DFT results

Q: What does GGA-PBEsol give for a CoNiAl$_2$(110) slab (Pmm2) (8.7 Å film)?
A: The average DOS within approximately ±0.2 eV of the Fermi level is 0.876 states/eV per atom.